Calculated properties

CSe₂ (space group No. 136), applied [110]–[001] shear of +1.5% by HSE06+D3 => calculated smallest direct gap 3.261 eV, energy relative to the unstrained cell -0.127 meV/atom, shear stress 0.017 GPa
GeMn2F6 (space group P-31m) by PBEsol => net moment 1.11 μB per atom
Sc2S2Te (space group Immm) by QSGW => calculated band gap 2.27 eV
SrHOCl (space group No. 186) by HSE06 => energy of formation -2.24 eV per atom